Computed values

DFT-HSE06 gives silicon-doped Hf0.25Zr0.75O2, monoclinic P21/c polymorph, 6.25% cation-site doping (stress-free, one quasi-random Zr23Hf7Si2O64 cell) (remark: not checked against measurements) a shortest edge of the pseudocubic cell of 5.129 Å, a middle edge of the pseudocubic cell of 5.172 Å and a longest edge of the pseudocubic cell of 5.358 Å.

DFT-PBEsol gives antipolar orthorhombic (Pbca) ZrO2 doped with 12.5 cat.% Gd, charge-compensated by oxygen vacancies on 3.12% of the O sites (clamped to the polar phase's (001) plane at 0% biaxial strain, in its own lowest orientation, one quasi-random Zr28Gd4O62 cell) (remark: not checked against measurements) a shortest edge of the pseudocubic cell of 5.099 Å, a middle edge of the pseudocubic cell of 5.130 Å and a longest edge of the pseudocubic cell of 5.279 Å.

DFT (LDA) predicts that Hf0.5Zr0.5O2:La,H (antipolar Pbca, La = 6.25% of cations, H = 3.12% of anions) (stress-free, one quasi-random Hf15Zr15La2O62H2 cell) (remark: not checked against measurements) has a shortest edge of the pseudocubic cell of 5.000 Å, a middle edge of the pseudocubic cell of 5.051 Å and a longest edge of the pseudocubic cell of 5.214 Å.

DFT-HSE06 predicts that monoclinic (P21/c) Hf0.5Zr0.5O2 with Al on 3.12% of cation sites and H on 1.56% of anion sites (stress-free, one quasi-random Zr16Hf15AlO63H cell) (remark: not checked against measurements) has a shortest edge of the pseudocubic cell of 5.134 Å, a middle edge of the pseudocubic cell of 5.170 Å and a longest edge of the pseudocubic cell of 5.318 Å.

DFT-PBEsol predicts that polar orthorhombic (Pca21) HfO2 with Mg on 6.25% of the cation sites and compensating vacancies on 3.12% of the O sites (clamped to the polar phase's (111) plane at +2% biaxial strain, in its own lowest orientation, one quasi-random Hf30Mg2O62 cell) (remark: not checked against measurements) has a shortest edge of the pseudocubic cell of 5.066 Å, a middle edge of the pseudocubic cell of 5.107 Å and a longest edge of the pseudocubic cell of 5.205 Å.

r2SCAN+rVV10 predicts that Ti-doped antipolar orthorhombic Pbca Hf0.75Zr0.25O2 with 3.12% of the cation sites occupied by Ti (stress-free, one quasi-random Hf23Zr8TiO64 cell) (remark: not checked against measurements) has a shortest edge of the pseudocubic cell of 4.992 Å, a middle edge of the pseudocubic cell of 5.050 Å and a longest edge of the pseudocubic cell of 5.221 Å.

r2SCAN+rVV10 predicts that HfO2:Al,P (3.12 and 3.12 cat%, respectively) in the monoclinic P21/c phase (stress-free, one quasi-random Hf30AlPO64 cell) (remark: not checked against measurements) has a shortest edge of the pseudocubic cell of 5.106 Å, a middle edge of the pseudocubic cell of 5.111 Å and a longest edge of the pseudocubic cell of 5.308 Å.

DFT-PBEsol predicts that antipolar orthorhombic (Pbca) ZrO2 with Al on 12.5% of the cation sites and compensating vacancies on 3.12% of the O sites, with the dopants clustered on neighbouring sites (stress-free, Zr28Al4O62 cell) (remark: not checked against measurements) has a shortest edge of the pseudocubic cell of 4.979 Å, a middle edge of the pseudocubic cell of 5.006 Å and a longest edge of the pseudocubic cell of 5.212 Å.